| Compound | Symmetry | System | Theory | Remark | Surface energy γ [J m⁻²] | observed |
|---|---|---|---|---|---|---|
| Ga2AlSb3 | No. 156 | (11-20) surface, 8.8 Å slab | PET-MAD-S 1.6 (machine-learned potential) | - | 0.60 | - |
| SrCo2Ge2 | No. 139 | (101) surface, 7.5 Å slab | PET-MAD-S 1.6 (machine-learned potential) | - | 1.30 | - |
| 1T-platinum ditelluride | - | (11-20) surface, 10.1 Å slab | PBEsol | doubtful: it includes the strain energy of another functional's geometry | 0.92 | - |
| B2 iron rhodium | No. 221 | (110) surface, 12.8 Å slab | MACE-MPA-0 (machine-learned potential) | - | 1.89 | - |
| CuPt-ordered InP0.5As0.5 | No. 160 | (11-20) surface, 10.6 Å slab | PBEsol | - | 0.61 | - |
| wurtzite mercuric telluride | - | (10-10) surface, 16.0 Å slab | r2SCAN+D4 | doubtful: it includes the strain energy of another functional's geometry | 0.20 | - |
| delafossite CuInO2 | R-3m | (10-10) surface, 4.8 Å film | PBEsol | - | 1.45 | - |
| TiTa2Si6 | No. 21 | (001) surface, 6.6 Å slab | WC | doubtful: it includes the strain energy of another functional's geometry | 2.65 | - |
| Hf2ZrC3 | No. 71 | (001) surface, 19.6 Å slab | PET-OMat-S (machine-learned potential) | - | 3.30 | - |
| rock-salt tin arsenide | No. 225 | (001) surface, 8.6 Å slab | PBEsol | - | 0.48 | - |
| Na6SiTe | No. 187 | (11-20) surface, 5.3 Å slab | PBE | - | 0.21 | - |
| L12 Fe3Ge | - | (111) surface, 8.3 Å slab | LDA | doubtful: it includes the strain energy of another functional's geometry | 2.05 | - |
| B20 AuBe | - | (001) surface, 9.3 Å slab | PBE+SOC | doubtful: it includes the strain energy of another functional's geometry | 1.08 | - |
| HfC (hafnium monocarbide) | No. 186 | (11-20) surface, 9.4 Å slab | r2SCAN | doubtful: it includes the strain energy of another functional's geometry | 2.08 | HfC (phase not stated): mean surface energy 2.13 J/m² (1723 K, multiphase equilibrium) |
| PbSi9 | No. 160 | (11-20) surface, 5.9 Å slab | r2SCAN | - | 1.14 | - |
| CoAg | R-3m | (11-20) surface, 5.4 Å film | EAM (force field) | - | 1.34 | - |
| NiCu | No. 12 | (100) surface, 16.2 Å slab | PBEsol | - | 2.00 | - |
| ordered PbS0.5Se0.5 | No. 99 | (110) surface, 12.3 Å slab | r2SCAN | - | 0.19 | - |
| ScGaO3 | No. 62 | (100) surface, 5.4 Å slab | PBE | - | 1.26 | - |
| Mg3SSe2 | No. 156 | (11-20) surface, 6.2 Å slab | r2SCAN | - | 0.60 | - |
| AlCu | No. 187 | (11-20) surface, 12.4 Å slab | PET-OMat-S (machine-learned potential) | - | 1.17 | - |
| Li2GeO3 (lithium metagermanate) | No. 36 | (100) surface, 14.5 Å slab | PBE+D3(BJ) | doubtful: it includes the strain energy of another functional's geometry | 0.95 | - |
| zinc-blende BP | F-43m | (110) surface, 6.4 Å film | r2SCAN+rVV10 | - | 2.29 | - |
| TiPdSi2 | No. 11 | (010) surface, 5.3 Å slab | BLYP | doubtful: it includes the strain energy of another functional's geometry | 0.86 | - |
| Sr2SnBiP2 | P4mm | (110) surface, 6.3 Å film | MACE-MPA-0 (machine-learned potential) | - | 0.35 | - |
| Ga2AlNAs2 | No. 44 | (010) surface, 7.7 Å slab | PBE+D3 | doubtful: it includes the strain energy of another functional's geometry | 0.72 | - |
| hexagonal tungsten disilicide | No. 180 | (11-20) surface, 9.9 Å slab | PET-MAD-S 1.6 (machine-learned potential) | - | 2.12 | - |
| WC-type molybdenum mononitride | - | (11-20) surface, 10.0 Å slab | PBEsol | - | 2.25 | - |
| ScCd3 | No. 194 | (0001) surface, 7.2 Å slab | r2SCAN | - | 0.89 | - |
| SnO2 | P3221 | (0001) surface, 14.6 Å film | PBE | doubtful: it includes the strain energy of another functional's geometry | 0.75 | - |
| HfWN2 | P-3m1 | (10-10) surface, 10.1 Å film | SevenNet-0 (machine-learned potential) | - | 0.21 | - |
| TaN (tantalum mononitride) | No. 189 | (10-10) surface, 16.4 Å slab | AM05 | doubtful: it includes the strain energy of another functional's geometry | 3.10 | - |